First-principles data

Ho₂Zn₁₇ (space group R3̄m, no. 166); DFT (r2SCAN); Ho 5d orbital occupancy per atom: 3.2; centre of gravity of the occupied Ho 5d states with respect to the Fermi energy: -2.20 eV; Zn 3d orbital occupancy per atom: 10; centre of gravity of the occupied Zn 3d states with respect to the Fermi energy: -7.81 eV
KFeTc₂O₈ (space group C2/m, no. 12); r²SCAN+U; K 3p orbital occupancy per atom: 6.0; centre of gravity of the occupied K 3p states with respect to the Fermi energy: -14.13 eV; Fe 3d orbital occupancy per atom: 6.1; centre of gravity of the occupied Fe 3d states with respect to the Fermi energy: -4.64 eV; Tc 4d orbital occupancy per atom: 4.3; centre of gravity of the occupied Tc 4d states with respect to the Fermi energy: -7.31 eV
C₁₀H₄N₄S₂ (space group P2₁/c, no. 14); r²SCAN+rVV10; C 2p orbital occupancy per atom: 2.7; VBM-referenced center of mass of the occupied C 2p partial DOS: -5.08 eV; H 1s orbital occupancy per atom: 0.7; VBM-referenced center of mass of the occupied H 1s partial DOS: -5.84 eV; N 2p orbital occupancy per atom: 3.6; VBM-referenced center of mass of the occupied N 2p partial DOS: -3.66 eV
VPd₃ (space group I4/mmm, no. 139); DFT (r2SCAN); V 3d orbital occupancy per atom: 3.7; centre of gravity of the occupied V 3d states with respect to the Fermi energy: -1.85 eV; Pd 4d orbital occupancy per atom: 9.3; centre of gravity of the occupied Pd 4d states with respect to the Fermi energy: -3.17 eV
Mn₆Co₅Ru (space group Immm, no. 71); DFT (r2SCAN); Mn 3d orbital occupancy per atom: 5.7; centre of gravity of the occupied Mn 3d states with respect to the Fermi energy: -2.22 eV; Co 3d orbital occupancy per atom: 7.9; centre of gravity of the occupied Co 3d states with respect to the Fermi energy: -1.84 eV; Ru 4d orbital occupancy per atom: 7.3; centre of gravity of the occupied Ru 4d states with respect to the Fermi energy: -3.17 eV
Ba3NiOs2O9 (space group P-3m1); r²SCAN+U; Ba 5p orbital occupancy per atom: 5.9; VBM-referenced center of mass of the occupied Ba 5p partial DOS: -11.59 eV; Ni 3d orbital occupancy per atom: 8.1; VBM-referenced center of mass of the occupied Ni 3d partial DOS: -4.39 eV; Os 5d orbital occupancy per atom: 5.4; VBM-referenced center of mass of the occupied Os 5d partial DOS: -4.52 eV
CdSb₂F₁₂ (space group P1̄, no. 2); r²SCAN+rVV10; F 2p orbital occupancy per atom: 5.6; VBM-referenced center of mass of the occupied F 2p partial DOS: -1.45 eV
NdAuIn (space group P-62m); DFT (r2SCAN); Nd 5d orbital occupancy per atom: 2.2; centre of gravity of the occupied Nd 5d states with respect to the Fermi energy: -2.41 eV; Au 5d orbital occupancy per atom: 9.5; centre of gravity of the occupied Au 5d states with respect to the Fermi energy: -5.12 eV; In 5s orbital occupancy per atom: 1.2; centre of gravity of the occupied In 5s states with respect to the Fermi energy: -5.78 eV
NdZnIn (space group P6₃/mmc, no. 194); DFT (r2SCAN); Nd 5d orbital occupancy per atom: 2.3; centre of gravity of the occupied Nd 5d states with respect to the Fermi energy: -1.77 eV; Zn 3d orbital occupancy per atom: 9.9; centre of gravity of the occupied Zn 3d states with respect to the Fermi energy: -7.30 eV; In 5s orbital occupancy per atom: 1.3; centre of gravity of the occupied In 5s states with respect to the Fermi energy: -5.72 eV
CsBiF₆ (caesium hexafluorobismuthate) (space group R3̄, no. 148); DFT (r2SCAN); Cs 5p orbital occupancy per atom: 6.0; VBM-referenced center of mass of the occupied Cs 5p partial DOS: -3.06 eV; Bi 6s orbital occupancy per atom: 0.9; VBM-referenced center of mass of the occupied Bi 6s partial DOS: -7.26 eV; Bi 6p orbital occupancy per atom: 0.8; VBM-referenced center of mass of the occupied Bi 6p partial DOS: -2.74 eV
CaPdAl₃ (space group P2₁/m, no. 11); DFT (r2SCAN); Pd 4d orbital occupancy per atom: 9.4; centre of gravity of the occupied Pd 4d states with respect to the Fermi energy: -4.24 eV; Al 3p orbital occupancy per atom: 2.3; centre of gravity of the occupied Al 3p states with respect to the Fermi energy: -3.08 eV
B20 cobalt monosilicide; DFT (r2SCAN); Co 3d orbital occupancy per atom: 8.1; centre of gravity of the occupied Co 3d states with respect to the Fermi energy: -2.24 eV; Si 3p orbital occupancy per atom: 2.8; centre of gravity of the occupied Si 3p states with respect to the Fermi energy: -5.44 eV
HfTi₄N₄ (space group I4/m, no. 87); DFT (r2SCAN); Hf 5d orbital occupancy per atom: 2.7; centre of gravity of the occupied Hf 5d states with respect to the Fermi energy: -3.21 eV; Ti 3d orbital occupancy per atom: 2.6; centre of gravity of the occupied Ti 3d states with respect to the Fermi energy: -3.42 eV; N 2p orbital occupancy per atom: 4.2; centre of gravity of the occupied N 2p states with respect to the Fermi energy: -5.58 eV
Tl₃SnBr₆ (space group R3̄, no. 148); r²SCAN+rVV10; Tl 6s orbital occupancy per atom: 1.9; VBM-referenced center of mass of the occupied Tl 6s partial DOS: -4.56 eV; Tl 6p orbital occupancy per atom: 0.8; Sn 5s orbital occupancy per atom: 1.6; VBM-referenced center of mass of the occupied Sn 5s partial DOS: -6.41 eV; Sn 5p orbital occupancy per atom: 1.7
C8H16N2O12Se2V2 (space group P-1); r²SCAN+rVV10; C 2p orbital occupancy per atom: 2.5; VBM-referenced center of mass of the occupied C 2p partial DOS: -6.82 eV; O 2p orbital occupancy per atom: 4.7; VBM-referenced center of mass of the occupied O 2p partial DOS: -4.45 eV; Se 4p orbital occupancy per atom: 2.0; VBM-referenced center of mass of the occupied Se 4p partial DOS: -6.43 eV
Yb₂FeC₄ (space group Ibam, no. 72); DFT (r2SCAN); Yb 5d orbital occupancy per atom: 1.8; Yb 4f orbital occupancy per atom: 13.5; centre of gravity of the occupied Yb 4f states with respect to the Fermi energy: -0.59 eV; Fe 3d orbital occupancy per atom: 6.6; centre of gravity of the occupied Fe 3d states with respect to the Fermi energy: -2.85 eV; C 2p orbital occupancy per atom: 3.2
Fe2Rh5Ir5 (space group P-1); DFT (r2SCAN); Fe 3d orbital occupancy per atom: 6.5; centre of gravity of the occupied Fe 3d states with respect to the Fermi energy: -3.62 eV; Rh 4d orbital occupancy per atom: 8.2; centre of gravity of the occupied Rh 4d states with respect to the Fermi energy: -3.20 eV; Ir 5d orbital occupancy per atom: 7.9; centre of gravity of the occupied Ir 5d states with respect to the Fermi energy: -3.68 eV
C₉H₂₁AuBr₅P (space group Cc, no. 9); r²SCAN+rVV10; Au 5d orbital occupancy per atom: 9.3; VBM-referenced center of mass of the occupied Au 5d partial DOS: -3.93 eV; C 2p orbital occupancy per atom: 3.3; P 3p orbital occupancy per atom: 2.8; H 1s orbital occupancy per atom: 0.8; VBM-referenced center of mass of the occupied H 1s partial DOS: -5.02 eV
Y₂Cu₄AlSi₃ (space group P4̄m2, no. 115); DFT (r2SCAN); Si 3p orbital occupancy per atom: 3.3; centre of gravity of the occupied Si 3p states with respect to the Fermi energy: -3.42 eV
CoSnAs (space group P21/c); DFT (r2SCAN); Co 3d orbital occupancy per atom: 8.0; centre of gravity of the occupied Co 3d states with respect to the Fermi energy: -1.63 eV; Sn 5s orbital occupancy per atom: 1.6; centre of gravity of the occupied Sn 5s states with respect to the Fermi energy: -6.73 eV; Sn 5p orbital occupancy per atom: 2.4; centre of gravity of the occupied Sn 5p states with respect to the Fermi energy: -3.16 eV
Ba₂As₂Te₅ (space group P2₁, no. 4); r²SCAN+rVV10; Te 5s orbital occupancy per atom: 1.9; VBM-referenced center of mass of the occupied Te 5s partial DOS: -10.50 eV; Te 5p orbital occupancy per atom: 4.6; VBM-referenced center of mass of the occupied Te 5p partial DOS: -2.04 eV
Sr₂AmVO₆ (space group Fm3̄m, no. 225); DFT (r2SCAN); Am 6d orbital occupancy per atom: 1.5; centre of gravity of the occupied Am 6d states with respect to the Fermi energy: -4.77 eV; Am 5f orbital occupancy per atom: 6.1; centre of gravity of the occupied Am 5f states with respect to the Fermi energy: -1.42 eV; V 3d orbital occupancy per atom: 2.9; centre of gravity of the occupied V 3d states with respect to the Fermi energy: -4.75 eV
C₁₁H₁₂N₂O (space group P2₁, no. 4); r²SCAN+rVV10; C 2p orbital occupancy per atom: 2.8; VBM-referenced center of mass of the occupied C 2p partial DOS: -4.93 eV; H 1s orbital occupancy per atom: 0.7; VBM-referenced center of mass of the occupied H 1s partial DOS: -5.50 eV; O 2p orbital occupancy per atom: 4.6; VBM-referenced center of mass of the occupied O 2p partial DOS: -3.35 eV
La2Pd4SnP3 (space group P-4m2); DFT (r2SCAN); La 5d orbital occupancy per atom: 2.1; centre of gravity of the occupied La 5d states with respect to the Fermi energy: -2.75 eV; La 4f orbital occupancy per atom: 0.2; centre of gravity of the occupied La 4f states with respect to the Fermi energy: -2.07 eV; Pd 4d orbital occupancy per atom: 9.2; centre of gravity of the occupied Pd 4d states with respect to the Fermi energy: -3.57 eV
RbH₄Cl (space group Pmmn, no. 59); DFT (r2SCAN); Rb 4p orbital occupancy per atom: 6.0; VBM-referenced center of mass of the occupied Rb 4p partial DOS: -8.75 eV; H 1s orbital occupancy per atom: 1.0; VBM-referenced center of mass of the occupied H 1s partial DOS: -4.70 eV; Cl 3p orbital occupancy per atom: 5.8; VBM-referenced center of mass of the occupied Cl 3p partial DOS: -0.29 eV
C6H4BClFIO2 (space group P-1); r²SCAN+rVV10; O 2p orbital occupancy per atom: 4.8; VBM-referenced center of mass of the occupied O 2p partial DOS: -3.92 eV; I 5p orbital occupancy per atom: 3.8; VBM-referenced center of mass of the occupied I 5p partial DOS: -3.34 eV; Cl 3p orbital occupancy per atom: 5.4; VBM-referenced center of mass of the occupied Cl 3p partial DOS: -1.95 eV
YPdSb₂ (space group P4/nmm, no. 129); DFT (r2SCAN); Y 4d orbital occupancy per atom: 2.1; centre of gravity of the occupied Y 4d states with respect to the Fermi energy: -2.67 eV; Pd 4d orbital occupancy per atom: 9.4; centre of gravity of the occupied Pd 4d states with respect to the Fermi energy: -3.32 eV; Sb 5s orbital occupancy per atom: 1.6; centre of gravity of the occupied Sb 5s states with respect to the Fermi energy: -9.60 eV
ScZnGe (space group Pnma, no. 62); DFT (r2SCAN); Sc 3d orbital occupancy per atom: 2.0; centre of gravity of the occupied Sc 3d states with respect to the Fermi energy: -2.05 eV; Zn 3d orbital occupancy per atom: 9.9; centre of gravity of the occupied Zn 3d states with respect to the Fermi energy: -8.00 eV; Ge 4s orbital occupancy per atom: 1.5; centre of gravity of the occupied Ge 4s states with respect to the Fermi energy: -9.42 eV
Rb₅LiSb₂ (space group P6₃/mmc, no. 194); r²SCAN+rVV10; Rb 4p orbital occupancy per atom: 6.0; VBM-referenced center of mass of the occupied Rb 4p partial DOS: -12.17 eV; Sb 5s orbital occupancy per atom: 1.8; VBM-referenced center of mass of the occupied Sb 5s partial DOS: -7.39 eV; Sb 5p orbital occupancy per atom: 4.7; VBM-referenced center of mass of the occupied Sb 5p partial DOS: -0.49 eV
Sr₃Ag₈In₃ (space group Immm, no. 71); DFT (r2SCAN); Ag 4d orbital occupancy per atom: 9.9; centre of gravity of the occupied Ag 4d states with respect to the Fermi energy: -4.91 eV; In 5s orbital occupancy per atom: 1.4; centre of gravity of the occupied In 5s states with respect to the Fermi energy: -5.41 eV; In 5p orbital occupancy per atom: 2.5; centre of gravity of the occupied In 5p states with respect to the Fermi energy: -2.70 eV
KH₇C₃O₃ (space group C2/m, no. 12); r²SCAN+rVV10; O 2p orbital occupancy per atom: 4.8; VBM-referenced center of mass of the occupied O 2p partial DOS: -3.23 eV
K2SrPaSe4 (space group P2/m); r²SCAN+rVV10; K 3p orbital occupancy per atom: 6.0; VBM-referenced center of mass of the occupied K 3p partial DOS: -14.43 eV; Pa 6d orbital occupancy per atom: 2.4; Pa 5f orbital occupancy per atom: 1.8; VBM-referenced center of mass of the occupied Pa 5f partial DOS: -0.94 eV; Se 4p orbital occupancy per atom: 4.9